Calculated properties

N2H4/Mo(110) with 1.7 preadsorbed C6H5C2H5 per nm² (1.75 nm² cell, PhEt: ethylbenzene) was studied in RPBE//rev-vdW-DF2 (remark: the same calculation in rev-vdW-DF2 missed its lab check on clean surfaces; the search may have missed a lower arrangement of the layer; the clean surface's cell may differ in width), where its adsorption energy penalty vs. the clean surface (positive = weaker binding) equals 0.65 eV.

CH2OH adsorbed on Ru(0001) precovered with 1.9 (EtCp) per nm² (1.59 nm² cell) was studied in RPBE//rev-vdW-DF2 (remark: the same calculation in rev-vdW-DF2 missed its lab check on clean surfaces; the clean surface's cell may differ in width), where its adsorption energy penalty vs. the clean surface (positive = weaker binding) equals 0.36 eV.